First-principles data

When Bi1 Br6 Y1 (No. 146) is calculated with r2SCAN+rVV10, the energy of formation is -1.47 eV/atom.
We ran r2SCAN+rVV10 on S2 Tl1 Y1 (No. 166) and found that its net moment is 0.00 μB/atom.
We ran r²SCAN on Lu1 N2 Ta1 (No. 194) and found that its volume is 11.6 Å³/atom.
We ran r²SCAN on Cd1 O4 Rb2 Si1 (No. 4) and found that its energy of formation is -2.19 eV/atom.
We ran r2SCAN+rVV10 with independent particles and HSE06's gap, at 589 nm on Hg1 O4 Te1 (No. 13) and found that its birefringence at 589 nm, if that lies below the direct gap is 0.124 and its refractive index at 589 nm, if that lies below the direct gap is 2.13.
When Mg1 P4 Sr1 Zn4 (No. 12) is calculated with PBEsol, the electronic permittivity is 12.47, the lowest optical vibration at Γ is 69 cm⁻¹, the highest vibration at Γ, with the longitudinal shift is 348 cm⁻¹ and the mean frequency of the polar vibrations is 118 cm⁻¹.
When B2 Rh1 Ru2 Y1 (No. 65) is calculated with r²SCAN, the volume is 13.1 Å³/atom.
When Br1 In1 Se1 Sn1 (No. 129) is calculated with r²SCAN, the mean electron mass is 0.21 m_e.
We ran r2SCAN+rVV10 on Pb2 Se4 Si1 (No. 62) and found that its net moment is 0.00 μB/atom.
When Ba2 Ca1 F6 (No. 139) is calculated with r2SCAN, of the electrons alone, at long wavelengths, the refractive index is 1.505 and the birefringence is 0.008.
We ran r²SCAN on NaBaAu4 (F-43m) and found that its energy of formation is -0.51 eV/atom.
When Ba2MgCdTe4 (Pmc21) is calculated with r²SCAN, the density is 5.11 g/cm³, the energy above competing phases is 42 meV/atom and the cohesive energy is 3.42 eV/atom.